DFT results

Σ13 (510)[001] symmetric tilt grain boundary in diamond-cubic C
functional: GGA-PBEsol
remark: from thin grains and few k-points, so it can be tenths of an eV off; a lower structure may exist
E_HOMO − E_VBM,bulk: -0.47 eV
lowest unoccupied state relative to the bulk CB minimum: -0.81 eV

(212) twin boundary in m-HfO₂
functional: GGA-PBEsol
remark: from thin grains and few k-points, so it can be tenths of an eV off; the two grains' band edges are offset, which narrows the gap
E_HOMO − E_VBM,bulk: -0.08 eV
lowest unoccupied state relative to the bulk CB minimum: 0.16 eV